| formula | space group | system | method | WF [eV] |
|---|---|---|---|---|
| Nb4Ni14TlTe2 | I4/mmm | (001) surface, no spin | DFT (r2SCAN) | 2.9 |
| K2Hf3Pd9As3P4 | P21/m | (100) face, another cut | r2SCAN+rVV10 | 3.9 |
| ErPt3Ga2 | P63/mmc | (10-13) surface | DFT (r2SCAN) | 4.2 |
| Ti2NbC2 | C2/c | (10-1) face | DFT (r2SCAN) | 3.8 |
| half-Heusler MnIrSb | F-43m | (110) face | DFT (r2SCAN) | 4.5 |
| AsTe5 | Cmmm | (010) face | r2SCAN+rVV10 | 4.6 |
| Ti2Mo2GeC3 | P63/mmc | (10-10) face | DFT (r2SCAN) | 3.9 |
| Nb2CoOsSn2 | I-42d | (110) face, no spin | DFT (PBEsol) | 4.4 |
| Sc2MnRh | Fm-3m | (310) face | DFT (r2SCAN) | 3.3 |
| ZrGa2 | Cmmm | (511) face | DFT (r2SCAN) | 4.0 |
| FeCoB | P4/mbm | (112) face | DFT (r2SCAN) | 4.2 |
| VMo2Si6 | C222 | (001) surface | DFT (r2SCAN) | 4.2 |
| ReCo8 | I4/mmm | (100) face | DFT (r2SCAN) | 4.5 |
| RhAl | Pnma | (101) face | DFT (r2SCAN) | 4.5 |
| Zr2RhB6 | Pbam | (021) face | DFT (r2SCAN) | 4.0 |
| Zr6Ni7Sn6 | C222 | (011) face | DFT (r2SCAN) | 4.1 |
| V7Ir | I4/mmm | (314) face | DFT (r2SCAN) | 4.0 |
| InGeTe2 | R-3m | (21-34) face | r2SCAN+rVV10 | 4.4 |
| ThC | P63/mmc | (10-10) surface | DFT (r2SCAN) | 2.6 |
| PrPtSb | P-6m2 | (11-22) surface | DFT (r2SCAN) | 3.9 |
| VNiPt2 | Pmmn | (100) surface, no spin | DFT (r2SCAN) | 5.2 |
| CsTh2Te3 | P-3m1 | (0001) face | DFT (r2SCAN) | 1.5 |
| W2GaGeSi2 | Aem2 | (010) face | DFT (r2SCAN) | 4.2 |
| MgTaN2 | I41/amd | (100) face | r2SCAN+rVV10 | 2.3 |